First-principles data

- rhombohedral CuRb3Se2 (R-3c, rhombohedral): r2SCAN+rVV10 formation enthalpy -1.03 eV atom⁻¹
- monoclinic Ag3GePd6 (P2_1/m, monoclinic): DFT-r2SCAN formation enthalpy -0.20 eV atom⁻¹
- Ti3Nb2Ga3 (P63/mcm): DFT-r2SCAN formation enthalpy -0.42 eV atom⁻¹
- 1T-GeS2 (P-3m1), no spin: r2SCAN+rVV10 formation enthalpy -0.29 eV atom⁻¹ [lab value: GeS2 (phase not stated): formation enthalpy -125.4 kJ/mol (298 K)]
- BaCaHf7O16 (R3): r2SCAN0 formation enthalpy -3.78 eV atom⁻¹
- tetragonal CaCu2Ge2 (I4/mmm, tetragonal): DFT-r2SCAN formation enthalpy -0.41 eV atom⁻¹
- monoclinic Hf7O32WZn16 (C2/m, monoclinic): DFT-r2SCAN formation enthalpy -2.39 eV atom⁻¹
- orthorhombic Pb2Rb2Te3 (Pnma, orthorhombic): r2SCAN+rVV10 formation enthalpy -0.78 eV atom⁻¹